First-principles data

TaB2 (#191), Sn diffusion via vacancies, on Ta's site, paired with a vacancy of Ta | optB86b-vdW on r2SCAN geometries (remark: not checked against measurements) | solute–vacancy binding enthalpy at 0 K (positive when the pair is bound): 0.30 eV
ZrB2 (#191), Ta diffusion via vacancies, on Zr's site, paired with a vacancy of Zr | PBEsol on r2SCAN geometries (remark: not checked against measurements; may not be converged with the cell's size) | solute–vacancy binding enthalpy at 0 K (positive when the pair is bound): 0.37 eV
VN (#187), Ir diffusion via vacancies, on V's site, paired with a vacancy of V | RPBE on r2SCAN geometries (remark: not checked against measurements) | solute–vacancy binding enthalpy at 0 K (positive when the pair is bound): 0.77 eV
Ru2Al3 (#139), Mn diffusion via vacancies, on Al's site, paired with a vacancy of Al | optB86b-vdW on r2SCAN geometries (remark: not checked against measurements) | solute–vacancy binding enthalpy at 0 K (positive when the pair is bound): -0.03 eV
PtAl2 (Fm-3m), In migration by the vacancy mechanism, on Al's site, paired with a vacancy of Al | RPBE on r2SCAN geometries (remark: not checked against measurements) | solute–vacancy binding enthalpy at 0 K (positive when the pair is bound): 0.20 eV